Calculated properties

| Crystal | Space group | Method | Bulk modulus [GPa] |
|---|---|---|---|
| AgO (silver(II) oxide) | P4₂/mmc | SevenNet-l3i5 (machine-learned potential) | 107 |